{"formula": "Pt1 Ta1", "sg": "Cmcm, no. 63", "case": "(110) facet, 10.8 Å film", "xc": "r²SCAN", "average nearest-neighbor distance [angstrom]": 2.653, "distance between the top and bottom atomic planes of the slab [angstrom]": 9.635, "minimum distance between any two atoms [angstrom]": 2.614}